Computed values

Task: estimate the rev-vdW-DF2 result for the band of the O-H stretch of OH bonded to Si (2 modes per cell) at the reacting site after the step O-MoOCl3* + H → O-MoOCl2* + HCl (earlier: MoOCl4 binds at O-H and loses Cl as HCl) on Q³ α-cristobalite SiO₂(101) surface (4.9 SiOH nm⁻²) (simulation cell of 1.6 nm²) (remark: not checked against measurements; the product may have lower forms).
Answer: infrared intensity (per cell, field normal to the surface) 23 km/mol